Calculated properties

Task: estimate the DFT-r2SCAN result for ordered Cs0.75K0.25Cl [No. 229].
Answer: formation energy -2.2 eV atom⁻¹